Hf4TiCrC4 [C2/m], neutral N interstitial, 30-atom cell by r2SCAN+SOC -> density of states N(E) averaged over approximately E_F ± 0.4 eV 0.439 states/eV per atom
NbTaVC3 [P3m1], hafnium-on-vanadium substitution (site 1 of 2), 25% Hf substitution by HSEsol -> density of states N(E) averaged over approximately E_F ± 0.4 eV 0.277 states/eV per atom
Ir6Zr2B [Fm-3m] by sX-LDA -> density of states N(E) averaged over approximately E_F ± 0.4 eV 0.384 states/eV per atom
Zr3MgN [Pm-3m] by vdW-DF3-opt2 -> density of states N(E) averaged over approximately E_F ± 0.4 eV 0.562 states/eV per atom
TiRu4NiAl2 [R-3m], neutral Al vacancy, 32-atom cell by HSE06 -> density of states N(E) averaged over approximately E_F ± 0.4 eV 0.601 states/eV per atom
Mg6ZnInGa [P-62c] by MVS -> density of states N(E) averaged over approximately E_F ± 0.4 eV 0.312 states/eV per atom
V3Al [Pm-3n], Mo substituting for Al, 25% Mo by PBEsol -> density of states N(E) averaged over approximately E_F ± 0.4 eV 1.195 states/eV per atom, net spin magnetic moment per cell 0.000 μB, maximum atom-resolved spin moment 0.000 μB
Al3Ga3NAs5 [Pm], neutral gallium-on-aluminum antisite defect (next to 1 N), periodic cell with 24 atoms by r2SCAN -> density of states N(E) averaged over approximately E_F ± 0.4 eV 0.018 states/eV per atom
In12AgMg3 [P4/mmm], neutral nitrogen in an interstitial position, periodic cell with 32 atoms by r2SCAN -> density of states N(E) averaged over approximately E_F ± 0.4 eV 0.379 states/eV per atom
In8Ag4Eu [C2/m], gold-on-silver substitution, on 1 of 8 sublattice sites by HSEsol -> density of states N(E) averaged over approximately E_F ± 0.4 eV 0.281 states/eV per atom, spin polarization near the Fermi level 0.43 %, net spin magnetic moment per cell 14.16 μB, maximum atom-resolved spin moment 7.017 μB
SrAu2Zn2 [I4/mmm] by PBEsol -> density of states N(E) averaged over approximately E_F ± 0.4 eV 0.410 states/eV per atom, Voigt–Reuss–Hill shear modulus 17.73 GPa, Young's modulus (Voigt–Reuss–Hill average) 49.28 GPa, second-order elastic constant C11 90.47 GPa, second-order elastic constant C12 55.08 GPa, second-order elastic constant C13 72.26 GPa
AlIr2TaSr [I-4m2], neutral iridium monovacancy, periodic cell with 25 atoms by LDA -> density of states N(E) averaged over approximately E_F ± 0.4 eV 0.728 states/eV per atom
Pd6BaSi4 [P-6m2] by BEEF-vdW -> density of states N(E) averaged over approximately E_F ± 0.4 eV 0.418 states/eV per atom
rock-salt NbC [Fm-3m], Bi substituting for Nb, 1 in 16 by WC -> density of states N(E) averaged over approximately E_F ± 0.4 eV 0.336 states/eV per atom
TaPt [P4/nmm], neutral Ta vacancy, 32-atom cell by HSE06 -> density of states N(E) averaged over approximately E_F ± 0.4 eV 0.414 states/eV per atom
Zn2CuPd6 [Fmmm], neutral zinc monovacancy, periodic cell with 27 atoms by HSE06 -> density of states N(E) averaged over approximately E_F ± 0.4 eV 0.412 states/eV per atom
WTiZr3Si3 [P-6c2], hafnium-on-zirconium substitution, on 1 of 12 sublattice sites by AM05 -> density of states N(E) averaged over approximately E_F ± 0.4 eV 0.605 states/eV per atom
In2Ga2N3As [R3m], neutral N vacancy (next to 1 Ga and 3 In), 32-atom cell by PBEsol -> density of states N(E) averaged over approximately E_F ± 0.4 eV 0.141 states/eV per atom
SrPt2Zn3 [P6/mmm] by r2SCAN -> density of states N(E) averaged over approximately E_F ± 0.4 eV 0.346 states/eV per atom
ZrTiGeSi3 [C2221] by MGGAC -> density of states N(E) averaged over approximately E_F ± 0.4 eV 0.344 states/eV per atom
Sn2Si4C3Ge3 [Pm] by PBEsol (remark: doubtful) -> density of states N(E) averaged over approximately E_F ± 0.4 eV 0.268 states/eV per atom
Al16Rh7Ti6 [Fm-3m] by PBEsol -> density of states N(E) averaged over approximately E_F ± 0.4 eV 0.547 states/eV per atom
PdTe2 [P-3m1], Co substituting for Pd, 1 in 9 by PBEsol -> density of states N(E) averaged over approximately E_F ± 0.4 eV 0.476 states/eV per atom
ordered Mg0.5Zn1.5Y [P-3m1], lanthanum-on-yttrium substitution (site 3 of 3), on 1 of 12 sublattice sites by HISS -> density of states N(E) averaged over approximately E_F ± 0.4 eV 0.388 states/eV per atom
W2Nb2S7Se [P3m1], antimony-on-sulfur substitution (site 7 of 7), 14.3% Sb substitution by r2SCAN+D3(BJ) -> density of states N(E) averaged over approximately E_F ± 0.4 eV 0.298 states/eV per atom
Al8Ag4CaSi [P4mm], neutral silicon-on-silver antisite defect (site 4 of 4), periodic cell with 28 atoms by HSE06 -> density of states N(E) averaged over approximately E_F ± 0.4 eV 0.235 states/eV per atom
AgKFr2F6 [Fm-3m], neutral francium monovacancy, periodic cell with 30 atoms by PBEsol (remark: doubtful: the average over energy may be far from the value at the Fermi level itself, and can even change the other way) -> density of states N(E) averaged over approximately E_F ± 0.4 eV 0.552 states/eV per atom
Zr4NiS8 [C2/m], neutral C interstitial, 26-atom cell by r2SCAN -> density of states N(E) averaged over approximately E_F ± 0.4 eV 0.367 states/eV per atom
MnV2Si6 [C222] by r2SCAN -> density of states N(E) averaged over approximately E_F ± 0.4 eV 0.289 states/eV per atom, spin polarization near the Fermi level -48.06 %, maximum atom-resolved spin moment 1.230 μB
AlAgYCa [F-43m], neutral yttrium monovacancy, periodic cell with 32 atoms by HSE12 -> density of states N(E) averaged over approximately E_F ± 0.4 eV 0.433 states/eV per atom
CrSi4P4 [P1] by TASK -> density of states N(E) averaged over approximately E_F ± 0.4 eV 0.162 states/eV per atom, maximum atom-resolved spin moment 2.522 μB
AlInCo2Ir2Hf2 [P-4m2], rhodium-on-cobalt substitution, on 1 of 8 sublattice sites by PBEsol -> density of states N(E) averaged over approximately E_F ± 0.4 eV 0.460 states/eV per atom, spin polarization near the Fermi level 19.19 %, net spin magnetic moment per cell 7.851 μB, maximum atom-resolved spin moment 1.129 μB